Ti2K2Sb2O (space group #139)
functional: r2SCAN meta-GGA
magnetic moment: 0.00 μB/atom

Pt2PdEr (space group #123)
functional: GGA-PBE
remark: 4f moments left out
magnetic moment: 0.00 μB/atom

CuNi3 (space group #139)
functional: GGA-PBE
magnetic moment: 0.40 μB/atom

VRbF3 (space group #227)
functional: r2SCAN+U
magnetic moment: 0.60 μB/atom